{"formula": "HfIr", "sg": "Cmcm, No. 63", "xc": "r²SCAN", "net magnetic moment μ [μ_B/atom]": 0.0}
{"formula": "CrRu3B8", "sg": "Pmm2, No. 25", "case": "spin-orbit: if heavy", "xc": "linear response in r²SCAN", "r2SCAN e-ph coupling parameter λ (incl. SOC correction, if any)": 0.24}
{"formula": "irarsite (IrAsS)", "sg": "P213, No. 198", "xc": "DD-r²SCANH with spin-orbit coupling", "difference between the lowest direct and fundamental band gaps (E_dir − E_g) in DD-r2SCANH [eV]": 0.49}
{"formula": "CaIn2S4", "sg": "Cccm", "xc": "SCAN", "calculated density [g cm⁻³]": 3.83, "expt.": "CaIn2S4 (spinel, Fd-3m): density = 4.1 g/cm³"}
{"formula": "TlGe2BO6", "sg": "I41/a, No. 88", "xc": "HSE", "computed band-gap energy [eV]": 5.6}
{"formula": "Cs4Ba3Bi(CO3)4SeF3", "sg": "Pm, No. 6", "xc": "HSE06 with spin-orbit coupling", "E_g^dir − E_g (HSE06+SOC) [eV]": 0.12}
{"formula": "BiAlHfO5", "sg": "P-1", "case": "temperature: 300", "xc": "Boltzmann equation in PET-MAD, on a structure that the potential relaxed and DFT didn't", "relative coherence contribution to the lattice thermal conductivity at 300 K (BTE, machine-learned potential) [%]": 13.10, "proportion of heat-carrying phonon scattering due to 4-phonon interactions at 300 K (Peierls-Boltzmann equation, machine-learning force field) [%]": 8.8, "phonon MFP at 50% of cumulative κ_L at 300 K from the Boltzmann transport equation with an MLIP [nm]": 22.0, "κ_L along a at 300 K (MLIP, BTE) [W/(m K)]": 3.07, "MLIP-BTE κ_l ∥ b at 300 K [W/(m K)]": 2.97, "κ_L along c at 300 K (MLIP-BTE) [W/(m K)]": 2.62}
{"formula": "zircon-type NbBO4", "xc": "r²SCAN", "electronic part of the relative permittivity at the r²SCAN level": 5.46}
{"formula": "LiCaH3", "sg": "Pnma, No. 62", "xc": "r²SCAN", "calculated density [g cm⁻³]": 1.61, "cohesive energy (E_coh) [eV atom⁻¹]": 2.71}
{"formula": "RbKCdSn", "sg": "Pmmn", "case": "gap: HSE06, wavelength: 589, thickness: 30", "xc": "r²SCAN with independent particles and HSE06's gap", "polarization-dependent absorption edge shift [eV]": 0.35, "α(589 nm) [per μm]": 47.82, "theoretical maximum solar cell efficiency for a film 30 nm thick [%]": 3.5, "ε_∞ (IPA)": 11.10}
{"formula": "NiNb2O6", "sg": "Pbcn, No. 60", "case": "(310) surface plane", "xc": "r²SCAN+U", "E_surf [J m-2]": 1.1}
{"formula": "Cu4BeZn3", "sg": "P4/mmm", "xc": "r²SCAN, from the Fermi surface", "direction-averaged plasma frequency [eV]": 8.51}
{"formula": "BaRe2O8", "sg": "I-4, No. 82", "xc": "HSE", "computed band-gap energy [eV]": 5.5}
{"formula": "C49 HfSi2", "sg": "Cmcm, No. 63", "xc": "r²SCAN+D4", "calculated density [g cm⁻³]": 8.09, "energy relative to the most stable decomposition products [meV atom⁻¹]": -2, "density of states at the Fermi energy [per eV per atom]": 0.20, "expt.": "density = 8030 kg/m³, or 8.03 g/cm³ (C49)"}
{"formula": "ZnIn2SnP4", "sg": "Pmn21, No. 31", "xc": "r²SCAN+rVV10", "bulk modulus B_0 [GPa]": 73}
{"formula": "Nb3TeI7", "sg": "P63mc, No. 186", "xc": "HSE", "computed direct gap E_g^dir [eV]": 1.24}
{"formula": "Sc2SiBSe", "sg": "P63/mmc, No. 194", "xc": "r²SCAN", "formation energy from the elements [eV atom⁻¹]": -1.1}
{"formula": "YZrB4", "sg": "P6/mmm", "xc": "r²SCAN", "formation energy from the elements [eV atom⁻¹]": -0.9}
{"formula": "ScCoB4", "sg": "Cmmm, No. 65", "case": "spin-orbit: if heavy", "xc": "r²SCAN", "r2SCAN electron-phonon resistivity at 300 K in the lowest-resistivity direction, including any SOC correction [micro-ohm cm]": 14.71, "r2SCAN electrical resistivity anisotropy ratio (max/min, including any SOC correction)": 1.55, "ρ_ph(77 K) from Ziman's formula (r2SCAN, with any SOC correction) [micro-ohm cm]": 0.73, "temperature coefficient of the phonon-limited resistivity at 300 K [% per K]": 0.534, "electron transport relaxation time τ_tr at 300 K (Drude model, r2SCAN, incl. any SOC correction) [fs]": 20.3, "plasma energy ħω_p calculated with r2SCAN, including any SOC shift [eV]": 3.54}
{"formula": "Pb4Ru4O13", "sg": "F-43m, No. 216", "xc": "r²SCAN", "formation energy from the elements [eV atom⁻¹]": -1.3}
{"formula": "TiTaO4", "sg": "Pc, No. 7", "xc": "HSE06, on the structure from r²SCAN+U, of the electrons alone, at long wavelengths", "HSE06 refractive index": 2.338, "birefringence Δn calculated with HSE06": 0.096}
{"formula": "Li5Sr3Si4", "sg": "P-6, No. 174", "case": "(21-30) surface plane", "xc": "r²SCAN+rVV10", "remark": "perhaps lowered by a distortion", "E_surf [J m-2]": 0.3}
{"formula": "La4O4(O2)3", "sg": "C2/m, No. 12", "xc": "HSE", "computed direct gap E_g^dir [eV]": 1.62}
{"formula": "wurtzite InN", "case": "temperature: 300, mass of: N, mass: 1.0", "xc": "Boltzmann equation in PET-MAD, on a structure that the potential relaxed and DFT didn't, with N's mass set to 1", "remark": "without scattering by electrons", "lattice thermal conductivity along the b axis at 300 K from the Boltzmann transport equation using a machine-learning potential with the atomic mass of one element changed [W/(m K)]": 122.06, "phonon thermal conductivity in the c direction at 300 K from the Boltzmann transport equation using a machine-learned interatomic potential, with one element's mass altered [W/(m K)]": 149.67}
{"formula": "AuGaTe2", "sg": "I-42d, No. 122", "xc": "r²SCAN", "formation energy from the elements [eV atom⁻¹]": -0.3}
{"formula": "BS", "sg": "P-3m1, No. 164", "xc": "HSE06+D3", "formation energy from the elements [eV atom⁻¹]": -0.5}
{"formula": "Li2Ba6AgRe3N12", "sg": "P21/m", "xc": "Meep, on r²SCAN with the gap of HSE06", "extinction ratio of the wire-grid polariser at a wavelength of 193 nm [dB]": 53.7, "wire-grid polarizer transmittance at 193 nm [%]": 28}
{"formula": "Li2La2Pr4Ga", "sg": "I4/mmm", "xc": "r²SCAN", "remark": "4f moments left out; the magnetic order is undecided", "net magnetic moment μ [μ_B/atom]": 0.1}
{"formula": "δ-AuSn", "sg": "P63/mmc", "case": "gap: HSE06", "xc": "an index that was given by hand", "remark": "with an index that was given by hand", "two-pitch best-focus delta of the mask [nm]": 7.2, "film thickness required to reach an optical density of 3 at 193 nm [nm]": 62, "dense L/S contrast of the mask [%]": 95.8, "193 nm refractive index (RI) of the film": 1.60, "imaginary refractive index k of the film at 193 nm": 1.75}
{"formula": "Ti2MnNi3Sb3", "sg": "Amm2, No. 38", "xc": "r²SCAN", "remark": "the magnetic order is undecided", "maximum atomic magnetic moment μ_max [Bohr magnetons]": 3.95, "net magnetization [T]": 0.00, "absolute value of the spin polarization at E_F [%]": 0.00, "energetic preference for ferromagnetism over the lowest-lying alternative ordering [meV per magnetic atom]": 0.0}
{"formula": "PdSi3P4", "sg": "I-42m, No. 121", "xc": "r²SCAN", "bulk modulus B_0 [GPa]": 110}
{"formula": "Gd2Y2O4TeF2", "sg": "R-3m, No. 166", "xc": "HSE", "computed direct gap E_g^dir [eV]": 1.72}